Computed values

α-Ga₂O₃, (0001)-oriented surface, film 4.5 angstroms in thickness
functional: SCAN
calculated band-gap energy: 2.78 eV
measured: bulk Ga2O3 (α, corundum, R-3c): band gap 5.1 eV

Ti₂RuAl (#123), Ga_Al defect, with 25% gallium
functional: PBEsol
mean distance between the dopant and its 14 nearest neighbours: 2.857 angstrom
change in cell volume per atom: -0.276 %

MoC, (101̄0) thin film, approximately 10 Å thick
functional: r2SCAN
N(E) within ~0.2 eV of E_F: 0.382 states/eV per atom

GeSiC2 (I-42d)
functional: HSE06@PBE
calculated band-gap energy: 2.39 eV

ordered PdTe₀.₅Se₁.₅ (#4)
functional: PBEsol
N(E) within ~0.4 eV of E_F: 0.562 states/eV per atom

ordered Sn₀.₃₁₂₅Ge₀.₆₈₇₅ (#6)
functional: r2SCAN
average distance between Sn and its 4 nearest neighbours: 2.686 angstrom

Ni2GeSi (P21/m)
functional: PBE
volume per atom: 13.0 Å^3/atom

PdNiTe₂Se₂ (#10), Pb_Pd defect, 1 of 4 replaced
functional: PBE
N(E) within ~0.4 eV of E_F: 0.552 states/eV per atom